| Formula | Symmetry | Method | Shear modulus μ [GPa] | Elastic modulus [GPa] |
|---|---|---|---|---|
| Hg3MoO6 | No. 2 | r2SCAN+rVV10 | 15 | 40 |